Calculated properties

* Ba2SrPbF4Cl2I2 (space group Pm, #6): PBE+D3(BJ) E_mix (ref. BaSrF2ClI and BaPbF2ClI, both Pm) -6.863 meV/atom